crystal & space group & case & functional & largest screened d-shell local moment in the paramagnetic phase [Bohr magnetons] & instantaneous d-shell moment (maximum over sites) [Bohr magnetons] \\
\hline
Heusler AlCo2Nb & Fm-3m & substitutional W on the Nb site, 1/8 substitution & PBEsol+DMFT & 0.603 & 1.711 \\